| Formula | Symmetry | Functional | Worst-axis ρ0λ [×10⁻¹⁶ Ω m²] |
|---|---|---|---|
| Sr4PdSn | C2/c | r2SCAN | 51.8 |